Calculated properties

Task: estimate the ωB97X-D3(BJ) result for the encounter complex for gas-phase conversion of Ti(CH₃)Cl₃ and BH₃ into TiH(CH₃)Cl₂ and BH₂Cl by ligand exchange (singlet).
Answer: entropy at 298 K and 1 bar relative to the separated reactants -162.1 J/(mol K), Ti-B distance (additional bond between the two reactants) 2.15 Å, Ti-B Mayer bond order (additional bond between the two reactants) 0.63, Ti-H distance (additional bond between the two reactants) 1.89 Å, Ti-H Mayer bond order (additional bond between the two reactants) 0.33 and C-B distance (additional bond between the two reactants) 1.63 Å

Task: estimate the ωB97X-D3(BJ) result for the reactant complex of the gas-phase reaction HfCp2Cl2 + SiF(OH)(OSiH3)2 → Hf(OSiF(OSiH3)2)CpCl2 + CpH (singlet; second reactant: a molecular model of a silanol beside a fluoride; surface modeled: silica).
Answer: entropy at 298 K and 1 bar relative to the separated reactants -200.3 J/(mol K) and total Hirshfeld charge on the first reactant's atoms 0.10 e

Task: estimate the ωB97X-D3(BJ) result for the product complex for the gas-phase ligand-exchange reaction SiHCl₃ + Al(C₂H₅)₃ → SiHCl₂CH₂CH₃ + Al(C₂H₅)₂Cl (singlet).
Answer: entropy at 298 K and 1 bar relative to the separated reactants -171.1 J/(mol K), Cl-Al distance (additional bond between the two reactants) 2.54 Å, Cl-Al Mayer bond order (additional bond between the two reactants) 0.34 and total Hirshfeld charge on the first reactant's atoms -0.02 e

Q: What does ωB97X-D3(BJ) give for the product complex for the gas-phase ligand-exchange reaction NbF₅ + AlCl₃ → NbClF₄ + AlCl₂F (singlet)?
A: The entropy at 298 K and 1 bar relative to the separated reactants is -169.0 J/(mol K), the F-Al distance (additional bond between the two reactants) is 1.79 Å, the F-Al Mayer bond order (additional bond between the two reactants) is 0.64 and the total Hirshfeld charge on the first reactant's atoms is 0.01 e.

Q: What does ωB97X-D3(BJ) give for the post-reactive complex in the gas-phase abstraction reaction of ReF₆ with SiH₃ to give ReF₅ and SiH₃F (triplet)?
A: The entropy at 298 K and 1 bar relative to the separated reactants is -125.7 J/(mol K), the total Hirshfeld charge on the first reactant's atoms is -0.31 e and the net spin population on the first reactant's atoms is 1.99.

Task: estimate the ωB97X-D3(BJ) result for the reactant complex of the gas-phase protolysis Al(CH3CH(CH3)O)(CH3)2 + HCOOH → Al(CH3CH(CH3)O)(HCOO)(CH3) + CH4 (singlet).
Answer: entropy at 298 K and 1 bar relative to the separated reactants -189.8 J/(mol K) and total Hirshfeld charge on the first reactant's atoms -0.23 e

Task: estimate the ωB97X-D3(BJ) result for a gas-phase ligand-exchange intermediate (reactants IrF₆ + Zn(C₂H₅)₂, products Ir(C₂H₅)F₅ + Zn(C₂H₅)F) (quartet, whose only reacting bonds are the old Ir-F and the new Zn-F).
Answer: entropy at 298 K and 1 bar relative to the separated reactants -116.9 J/(mol K), F-Zn distance (additional bond between the two reactants) 2.05 Å, F-Zn Mayer bond order (additional bond between the two reactants) 0.31, total Hirshfeld charge on the first reactant's atoms -0.42 e and net spin population on the first reactant's atoms 2.01

Q: What does ωB97X-D3(BJ) give for the product complex of the gas-phase reaction Hf(N(CH3)2)3Cp + SiH(NH2)3 → HfH(N(CH3)2)2Cp + Si(NH2)3(N(CH3)2) (singlet; second reactant: a molecular model of a hydride on nitride; surface modeled: silicon nitride)?
A: The entropy at 298 K and 1 bar relative to the separated reactants is -244.4 J/(mol K), the Hf-Si distance (additional bond between the two reactants) is 2.91 Å, the Hf-Si Mayer bond order (additional bond between the two reactants) is 0.25, the Hf-N distance (additional bond between the two reactants) is 2.41 Å, the Hf-N Mayer bond order (additional bond between the two reactants) is 0.43 and the total Hirshfeld charge on the first reactant's atoms is 0.01 e.